Simulation summary

We ran rev-vdW-DF2//r²SCAN+rVV10 on the reaction CF3C2H4SH → C3H4F3S* + H* (by C-H scission, with the H going to the surface's N) on clean TiN(100) surface (simulation cell cross-section 1.16 nm²) (remark: not checked against measurements) and found that its reaction energy with the products still adsorbed and the surface annealed, referenced to the separated reactants is -0.15 eV.
When cleavage of oxygen from surface-bound CO2, with CO and O both staying adsorbed, on Al3Ta(110) terminated by aluminum is calculated with rev-vdW-DF2 (remark: not checked against measurements), the reaction energy with each species adsorbed separately is -0.76 eV.
When the surface reaction Al(N(CH3)2)Cl(ads) → Al(N(CH3)2)(ads) + Cl(ads) on NiAl(110) with Al/Ni termination is calculated with r²SCAN+rVV10//rev-vdW-DF2 (remark: this method puts whole depositions too far uphill), the reaction energy with each species adsorbed separately is 0.92 eV.
When the reaction SiH* → H* + Si* on Si-terminated TiSi(210) (axes b < c < a) is calculated with optB88-vdW//rev-vdW-DF2 (remark: not checked against measurements), the reaction energy with each species adsorbed separately is -0.01 eV.